DFT results

PbCa3 (Pm-3m, cubic), r2SCAN-optimized geometry; PBEsol (remark: it has a gap, or nearly one, in some functional, so may be no metal; the lattice has imaginary phonons at 295 K in one or more functionals); specific Sharvin conductance, (001) plane 0.0732 ×10¹⁵ S/m²; specific Sharvin conductance, (110) plane 0.0739 ×10¹⁵ S/m²; specific Sharvin conductance, (111) plane 0.0750 ×10¹⁵ S/m²